Calculated properties

Calculations on HfZr3O8 (I-42m) (+0.75% biaxial strain in the (001) plane) with PBE yield a lattice constant a of 5.153 Å, a unit cell dimension c of 10.51 Å, a theoretical density of 6.903 g cm⁻³, an average nearest-neighbor distance of 2.083 Å and an out-of-plane strain ε_⊥ for the (001) orientation of -0.302 %.

With PBEsol+U, we obtain for orthorhombic lithium manganese silicate (Fmm2) a maximum spin magnetic moment on a single atom of 3.978 μ_B.